Computed values

When tetragonal SnTiFe₂ (P4/mmm, no. 123) is calculated with r²SCAN, the magnetic moment on the iron atom is 2.76 μ_B and the magnetic moment on the titanium atom is -0.82 μ_B. We ran r²SCAN on cubic FeCo₅S₈ (F4̄3m, no. 216) and found that its magnetic moment on the iron atom is 2.98 μ_B.